First-principles data

r2SCAN meta-GGA predicts that Pb substituting for In in AgInSTe in I212121 (1 in 8) has a ΔE_sub of 1.22 eV.
TM predicts that As replacing Cu in lanthanum copper oxide La2Cu2O5 in Pbam (1 in 8) (remark: doubtful: it includes the strain energy of another functional's geometry) has a ΔE_sub of -0.71 eV.
r²SCAN+SOC gives In replacing Al in intermetallic LaGaAl in P63/mmc (1 in 8) (remark: doubtful: it includes the strain energy of another functional's geometry) a ΔE_sub of -0.02 eV.
HSE06 hybrid DFT predicts that Ta replacing Nb in magnesium niobium oxide Mg3Nb6O11 in P-3m1 (1 in 12) (remark: doubtful: it includes the strain energy of another functional's geometry) has a ΔE_sub of 0.05 eV.
DFT (PBEsol) predicts that Ge replacing Al (site 4 of 4) in ordered Sc0.375In0.125Al0.5N in Cm (1 in 8) has a ΔE_sub of 3.68 eV.
PET-OMAD-S (machine-learned potential) predicts that Hf replacing Y in intermetallic YIrBi in P31m (1 in 9) has a ΔE_sub of 0.73 eV.
DFT (PBEsol) gives Fe replacing Nb in WC-type NbN (1 in 18) a ΔE_sub of 2.82 eV.
HSE06 hybrid DFT predicts that Si substituting for Ga (site 4 of 7) in Ga7AlN6As2 in P3m1 (1 in 21) has a ΔE_sub of 0.37 eV.
PET-MAD-S 1.6 (machine-learned potential) gives F replacing C in GaHf4GeC2 in P-6m2 (1 in 8) a ΔE_sub of -0.39 eV.
HSE06 hybrid DFT gives Mg substituting for Na in NaGaO2 in I-42d (1 in 8) (remark: doubtful: it includes the strain energy of another functional's geometry) a ΔE_sub of 0.78 eV.
DFT (PBEsol) predicts that Zr replacing Ti in intermetallic TiNi2Cu in Pmmn (1 in 8) has a ΔE_sub of 0.20 eV.
rMS-RPBEl gives Gd substituting for Y in Y3Pt2Au3 in P31m (1 in 9) (remark: doubtful: it includes the strain energy of another functional's geometry) a ΔE_sub of 0.17 eV.
DFT (PBEsol) gives Ge replacing In in intermetallic SrMg5In2 in Immm (1 in 6) a ΔE_sub of -0.43 eV.
rev-vdW-DF2 gives Sb replacing Cu in Cu2SiS3 in Cmc21 (1 in 12) (remark: doubtful: it includes the strain energy of another functional's geometry) a ΔE_sub of 2.65 eV.
r2SCAN meta-GGA gives Cu replacing Rh (site 2 of 3) in lanthanum rhodium silver arsenide La2Rh4AgAs3 in C222 (1 in 12) a ΔE_sub of 1.16 eV.
r²SCAN+SOC predicts that Te replacing S in tantalum gold sulfide Ta14AuS2 in R-3 (1 in 4) (remark: doubtful: it includes the strain energy of another functional's geometry) has a ΔE_sub of 3.49 eV.